According to transition-state theory on r2SCAN+rVV10 (no better than guessing on published processes), the initial uptake of tetrakis(dimethylamido)hafnium after the inhibitor aniline (100 Pa; a full layer wherever it stays) on adsorbate-free W(110) paired with beta-Si3N4(0001) having 6.0 OH and 6.0 NH per square nanometre (under 10 Pa of precursor) (remark: this method missed its lab check on sticking probabilities; first steps on ideal surfaces, not a film's selectivity; the slab has a lower form; this approach missed its lab check on selectivity; uptake on W(110) is rough) has a log10(rate on W(110) / rate on hydroxylated Si3N4) at 150 °C of -3.9, a log10(rate on W(110) / rate on hydroxylated Si3N4) at 250 °C of -5.2 and a log10(rate on W(110) / rate on hydroxylated Si3N4) at 350 °C of -5.9. According to PBE0-D3(BJ), the gas-phase reaction Te(SiMe3)Cl → TeCl + SiMe3 (remark: spin-orbit coupling is treated only roughly) has a bond-breaking enthalpy at 298 K of 271.6 kJ mol⁻¹ and a ΔS_rxn at 298 K and 1 bar of 156 J/(mol K). According to hybrid DFT (HSE06), Ca2Pd3Ge [R-3m] (remark: not checked against measurements) has a ρ₀λ product along a (constant mean free path approximation) of 34.6 ×10⁻¹⁶ Ω m², a ρ₀λ product along c (constant mean free path approximation) of 17.9 ×10⁻¹⁶ Ω m² and a (ρ₀λ)_avg, average over transport directions, constant mean free path of 26.4 ×10⁻¹⁶ Ω m². According to transition-state theory on rev-vdW-DF2//r2SCAN+rVV10, the reaction Hf(MeCp)2Me2 → C14H19Hf* + H* (by C-H scission; Hf(MeCp)2Me2 = dimethylbis(methylcyclopentadienyl)hafnium) on bare Pt(111) surface (1.07 nm² surface unit cell, gas-phase pressure of 10 Pa) (remark: this method missed its lab check on sticking probabilities; a lower path may exist; a lower, reacted state exists; assumes that the H is carried off; its electronic state is in doubt; with estimated vibrations) has a log10 of net reaction events per site per second at 150 °C, disregarding competing reactions of 4.1, a log10 of net reaction events per site per second at 250 °C, disregarding competing reactions of 4.1, a log10 of net reaction events per site per second at 350 °C, disregarding competing reactions of 4.0 and a log10 of net reaction events per site per second at 450 °C, disregarding competing reactions of 4.0. According to PBEsol on r2SCAN geometries, Si substituting for Ti in TiAl3 (titanium trialuminide) [I4/mmm] (element-rich limits at μi = μi(pure element) or where a vacancy formation energy reaches zero, other compounds neglected) (remark: not checked against measurements) has a solution energy of Si under Ti-rich conditions, relative to bulk Si of 2.70 eV and a solution energy of Si under Al-rich conditions, relative to bulk Si of 1.09 eV. At the transition-state theory on r2SCAN+rVV10 level, the reaction O-H* + InMe3 → O-InMe2* + CH4 (first ligand exchange) on α-cristobalite SiO2(101) with single silanols (one OH per surface Si) at 4.9 per nm² (1.63 nm² simulation cell) (remark: this method missed its lab check on barriers) shows a log10 of the rate coefficient in s⁻¹ for crossing the barrier out of the adsorbed state at 300 °C of 8.0 and a log10 of the rate coefficient in s⁻¹ for crossing the barrier out of the adsorbed state at 400 °C of 8.6. At the DFT (r2SCAN) level, GaAs (F-43m) with Bi on 6.25% of the As sites (1.4×10²¹ cm⁻³) (periodic array of neutral dopants, at the undoped r2SCAN lattice, no spin-orbit coupling) (remark: not checked against measurements) shows a doping-induced valence band edge shift (aligned at the host cores) of 0.144 eV, an unfolded spectral weight of the valence band maximum of 92 %, a Bi character at the top of the valence band of 11 %, an energy shift of the bottom of the conduction band on doping, with the cores of the host atoms lined up of 0.043 eV, a band-unfolding weight of the CBM state of 94 % and an atom-projected weight of Bi at the conduction band edge EC of 1.9 %. At the r2SCAN-D4//ωB97X-D3(BJ) level, the reaction SnCl3Br(g) + e⁻ → SnCl3⁺(g) + Br(g) + 2e⁻ (remark: not checked against measurements) shows a thermochemical threshold at 0 K of 11.75 eV. According to hybrid DFT (HSE06), interstitial H near the interface of nitrided SiO2 on 4H-SiC(11-20) (1.5 Å into the 4H-SiC from interface 2, bonded to 1 N at charge +1, bonded to 2 Si at charge -1) (remark: one site in one model) has a net magnetic moment (spin only) in charge state +1 of 0.00 μ_B, a distance from the H atom to its nearest bonded neighbor, N, in the +1 charge state of 1.035 Å and an IAO charge of the H atom, charge state +1 of 0.31 e. At the ωB97X-D3(BJ) level, the gas-phase silylation Cu(Me-amd) + Si2H6 → Cu(SiH3) + SiH3N(C(CH3)(NCH3))(CH3) (Me-amd: N,N'-dimethylacetamidinate) shows a ΔrS(298 K, 1 bar) of -6.0 J/(mol K) and a zero-point energy correction to the reaction enthalpy of 6.2 kJ mol⁻¹. According to a collision-limit estimate on ωB97M(2)//PBE0-D3(BJ), the gas-phase reaction SiMe3(OEt) → SiMe3 + OEt (remark: not checked against measurements) has an upper bound on log10(k∞/s⁻¹) at 200 °C of -35.0, an upper bound on log10(k∞/s⁻¹) at 300 °C of -25.4 and an upper bound on log10(k∞/s⁻¹) at 400 °C of -18.7. According to hybrid DFT (HSE06), Os substituting for Zr in baddeleyite (zirconium dioxide) (most stable geometry for each charge state) (remark: not checked against measurements) has a relaxation volume ΔV_rel of the +1 charge state, Fermi energy at the valence band edge of -1.6 Å^3 and a relaxation volume ΔV_rel of the +1 charge state, Fermi energy at the conduction band edge of -2.2 Å^3.